Computed values

oxygen vacancy (V_O) close to the interface between amorphous ZrO₂ and amorphous Al₂O₃, 2.0 Å from interface 1 in a-ZrO₂, coordinated by 3 Zr
functional: r2SCAN
remark: one site in one model; a metastable level in HSE06; the glass itself may hold the carrier; the defect moves or rebonds away from this site; a nearby site is lower; a lower state of another sort isn't counted; not converged with the cell's size; a lower structure may be missing; the same calculation in HSE06 missed its lab check
E(+2/+1) − E_V, with E_V of amorphous ZrO₂: 3.51 eV